the reaction 3 Ni(s) + SiH4(g) → Ni3Si(s) + 2 H2(g) / RPBE//rev-vdW-DF2 (remark: not checked against measurements) / reaction energy (electronic): -1.72 eV / reaction free energy at 200 °C with each gas at 1 bar: -2.25 eV / reaction free energy at 300 °C with each gas at 1 bar: -2.35 eV / reaction free energy at 400 °C with each gas at 1 bar: -2.46 eV
reaction 1/2 Al(CH3)3(g) + NiCl2(g) → Ni(s) + 1/2 Al(CH3)Cl2(g) + CH3Cl(g) / rev-vdW-DF2 (remark: this method missed its lab check, putting depositions too far uphill) / reaction energy (electronic): -2.35 eV / reaction free energy at 200 °C with each gas at 1 bar: -2.10 eV / reaction free energy at 300 °C with each gas at 1 bar: -2.05 eV / reaction free energy at 400 °C with each gas at 1 bar: -2.00 eV
reaction Ni(tmeda)Cl2(g) + 3 SiH4(g) → NiSi2(s) + tmeda(g) + SiCl2(g) + 6 H2(g), tmeda: tetramethylethylenediamine / rev-vdW-DF2 (remark: this method missed its lab check, putting depositions too far uphill) / reaction energy (electronic): -0.99 eV / reaction free energy at 200 °C with each gas at 1 bar: -3.70 eV / reaction free energy at 300 °C with each gas at 1 bar: -4.19 eV / reaction free energy at 400 °C with each gas at 1 bar: -4.70 eV
reaction Pt(acac)2(g) + 6 NH3(g) → Pt(s) + 6 HCN(g) + 4 CO(g) + 13 H2(g), acac: acetylacetonate / r²SCAN+rVV10//rev-vdW-DF2 (remark: this method missed its lab check, putting depositions too far uphill) / reaction energy (electronic): 20.05 eV / reaction free energy at 200 °C with each gas at 1 bar: 6.31 eV / reaction free energy at 300 °C with each gas at 1 bar: 4.12 eV / reaction free energy at 400 °C with each gas at 1 bar: 1.90 eV
reaction 5 ScCp3(g) + 3 SiCl4(g) + 27/2 H2(g) → Sc5Si3(s) + 15 CpH(g) + 12 HCl(g) / optB88-vdW//rev-vdW-DF2 (remark: this method missed its lab check, putting depositions too far uphill) / reaction energy (electronic): 20.14 eV / reaction free energy at 200 °C with each gas at 1 bar: 14.83 eV / reaction free energy at 300 °C with each gas at 1 bar: 13.59 eV / reaction free energy at 400 °C with each gas at 1 bar: 12.42 eV
reaction 6 Cu(s) + O3(g) → 3 Cu2O(s) / RPBE//rev-vdW-DF2 (remark: not checked against measurements) / reaction energy (electronic): -4.46 eV / reaction free energy at 200 °C with each gas at 1 bar: -3.70 eV / reaction free energy at 300 °C with each gas at 1 bar: -3.56 eV / reaction free energy at 400 °C with each gas at 1 bar: -3.41 eV
the reaction Ti(N(CH3)2)3Cp(g) + (CH3)3CNH2(g) → TiN(s) + CpH(g) + CH3C(CH2)CH3(g) + 3 CH3NCH2(g) + 5/2 H2(g) / optB88-vdW//rev-vdW-DF2 (remark: this method missed its lab check, putting depositions too far uphill) / reaction energy (electronic): 3.65 eV / reaction free energy at 200 °C with each gas at 1 bar: -1.05 eV / reaction free energy at 300 °C with each gas at 1 bar: -1.85 eV / reaction free energy at 400 °C with each gas at 1 bar: -2.65 eV
reaction MoF6(g) + 14 SiHCl3(g) → MoSi2(s) + 21/2 SiCl4(g) + 3/2 SiF4(g) + 7 H2(g) / optB88-vdW//rev-vdW-DF2 (remark: this method missed its lab check, putting depositions too far uphill) / reaction energy (electronic): -6.80 eV / reaction free energy at 200 °C with each gas at 1 bar: -8.03 eV / reaction free energy at 300 °C with each gas at 1 bar: -8.24 eV / reaction free energy at 400 °C with each gas at 1 bar: -8.45 eV
reaction Ru(hfac)2(CO)2(g) + SiH(CH3)3(g) → Ru(s) + SiH3OC(CF3)(CHC(CF3)(O))(g) + Hhfac(g) + 3/2 C2H4(g) + 2 CO(g), Hhfac: hexafluoroacetylacetone (enol), hfac: hexafluoroacetylacetonate / optB88-vdW//rev-vdW-DF2 (remark: this method missed its lab check, putting depositions too far uphill) / reaction energy (electronic): 4.64 eV / reaction free energy at 200 °C with each gas at 1 bar: 1.54 eV / reaction free energy at 300 °C with each gas at 1 bar: 0.96 eV / reaction free energy at 400 °C with each gas at 1 bar: 0.39 eV
the reaction Rh(hfac)(CO)2(g) + 3/8 Al(CH3)3(g) → Rh(s) + 3/8 Al(hfac)(CH3)2(g) + 1/2 Hhfac(g) + 3/8 CH2CF2(g) + 9/4 CO(g), Hhfac: hexafluoroacetylacetone (enol), hfac: hexafluoroacetylacetonate / r²SCAN+rVV10//rev-vdW-DF2 (remark: this method missed its lab check, putting depositions too far uphill) / reaction energy (electronic): 1.21 eV / reaction free energy at 200 °C with each gas at 1 bar: -0.40 eV / reaction free energy at 300 °C with each gas at 1 bar: -0.71 eV / reaction free energy at 400 °C with each gas at 1 bar: -1.02 eV
reaction Co(tmeda)Cl2(g) + 5/3 AlI3(g) → CoAl(s) + 2/3 AlCl3(g) + 1/2 C2H4(g) + 2 HCN(g) + 5/2 I2(g) + 3 CH4(g), tmeda: tetramethylethylenediamine / r²SCAN+rVV10//rev-vdW-DF2 (remark: this method missed its lab check, putting depositions too far uphill) / reaction energy (electronic): 5.29 eV / reaction free energy at 200 °C with each gas at 1 bar: 0.59 eV / reaction free energy at 300 °C with each gas at 1 bar: -0.26 eV / reaction free energy at 400 °C with each gas at 1 bar: -1.11 eV
reaction 3 MoH2Cp2(g) + 2 Si2Cl6(g) + 12 H2(g) → Mo3Si(s) + 3 SiCl4(g) + 15 C2H4(g) / rev-vdW-DF2 (remark: this method missed its lab check, putting depositions too far uphill) / reaction energy (electronic): -1.47 eV / reaction free energy at 200 °C with each gas at 1 bar: -2.60 eV / reaction free energy at 300 °C with each gas at 1 bar: -3.22 eV / reaction free energy at 400 °C with each gas at 1 bar: -3.78 eV